Formula	Symmetry	Theory	Volume [Å³/atom]
CsKS	F$\bar{4}$3m	RPBE	43.5
zinc-blende BSb	-	DFT (PBEsol)	17.9